DFT results

With DFT (PBE), we obtain for NbTaSe₂Te₂ in P6̄m2 (remark: doubtful: it includes the strain energy of another functional's geometry) an E_f of -0.5 eV/atom.
Calculations on indium antimonide (InSb) with MACE-MPA-0+D3(BJ) (machine-learned potential) yield an E_f of 0.0 eV/atom. When InSb (F-43m) is measured, the formation enthalpy is -30.5 kJ/mol (298.15 K).
With r2SCAN meta-GGA, we obtain for Ga₅InAs₂P₄ in P1 (remark: doubtful: it includes the strain energy of another functional's geometry) an E_f of -0.5 eV/atom.
With DFT-LDA, we obtain for Pb₂BiLa in P4/mmm an E_f of -0.6 eV/atom.